DFT results

cubic W5Ta3 in Im-3m by PET-MAD-S 1.6 (machine-learned potential) → ΔE_mix vs. Im-3m W and Im-3m Ta -78.59 meV per atom, VRH Poisson's ratio 0.318, polycrystalline longitudinal sound velocity 4.094 km/s, polycrystalline shear wave velocity 2.116 km/s, θD from the mean sound velocity 276.4 K
cubic W3Ta5 in Im-3m by GGA-PBEsol (remark: doubtful) → ΔE_mix vs. Im-3m W and Im-3m Ta -69.22 meV per atom